[DFT-HSE06] RbKGe2H6 [Pm]: mean separation ⟨d⟩ between potassium and its 9 closest neighbors = 2.977 Å, mean separation ⟨d⟩ between rubidium and its 9 closest neighbors = 3.011 Å